DFT results

V_O defect in the interface region of a-ZrO2 on a-Al2O3 (0.0 Å deep in the a-Al2O3 layer measured from interface 1, bonded to 2 Al and 1 Zr) was studied in hybrid DFT (HSE06) (remark: one site in one model; the glass itself may hold the carrier; not converged with the cell's size; an unsure charge correction; a lower structure may be missing; this method missed its lab check), where its transition level above valence band of amorphous ZrO2 (+2/+1) equals 4.62 eV, its transition level below conduction band of amorphous ZrO2 (+2/+1) equals 0.45 eV, its transition level above valence band of amorphous Al2O3 (+2/+1) equals 4.67 eV and its transition level below conduction band of amorphous Al2O3 (+2/+1) equals 0.77 eV.